the GaSe/In₂Te₃ heterobilayer with polar α-In₂Se₃-type In₂Te₃ ((2×2)/(√3×√3)R30° supercell, polar layer strained to match, polarization pointing toward GaSe on its tetrahedral side) was studied in HSE06 on r2SCAN+rVV10 geometries (remark: not checked against measurements), where its conduction band offset (GaSe's edge minus the polar layer's) equals 0.379 eV and its conduction band edge of GaSe relative to the vacuum below the polar layer equals -4.373 eV.